Calculated properties

According to r2SCAN+rVV10, a surface Al atom (bonded to 3 O, and to F of the adsorbate; 0.7 Å above the adsorbate-free surface's top heavy atom; one of 2 alike) beside reacted MoF6 (split into F4Mo (on Al and O) and 2 × F (on Al)) on bare, unpassivated (0001) surface of the α polymorph of Al$_{2}$O$_{3}$ (coverage 0.73 per nm²) (remark: other products may be lower) has a distance from Al to its nearest bonded O neighbour of 1.70 Å, a longest Al–O bond length of 2.03 Å and a r(Al_surf–F_ads) of 1.64 Å.